Calculated properties

Compound & Symmetry & System & expt. & Method & Remark & Result \\
\hline
Sn2Ge2TeSe3 & - & isolated sheet & - & r²SCAN & doubtful & electron affinity (EA) 3.21 eV \\
Bi2Sb2SeS3Te2 & - & isolated sheet & - & WC & doubtful & ionization potential (IP) 5.67 eV \\
PdNiGeSi & Pmm2 & (110) surface, 7.0 Å film & - & PBEsol & - & WF 4.83 eV \\
(001)-oriented rutile rhodium dioxide surface & - & 6.2-Å-thick slab & - & PBE & - & E_surf 1.79 J m-2 \\
fluorite-type platinum dialuminide & Fm-3m & Pb at the Al position, sublattice concentration 1/16 & - & LDA & - & electronic density of states near the Fermi level (within about 0.4 eV) 0.388 states/eV per atom \\
ZrHf4Se9Te & P3m1 & neutral Cu interstitial, 45 atoms per supercell, pure elements as reference & - & MACE-MPA-0 (machine-learned potential) & doubtful: it includes the strain energy of another functional's geometry & defect formation enthalpy ΔH_f 0.26 eV \\
wurtzite MgTe & P63mc & (10-10) surface, 12.0 Å film & bulk MgTe (β, wurtzite, P63mc): band gap 3.49 eV (direct) & HSE06@PBE & - & calculated lowest direct band-gap energy E_dir 3.187 eV \\
NbBiNa2O6 & Fm-3m & - & - & r²SCAN & - & D_calc 5.634 g cm⁻³; average nearest-neighbor distance 2.151 Å; unit-cell parameter a 8.058 Å; average nearest-neighbor distance around Na (CN = 12) 2.849 Å \\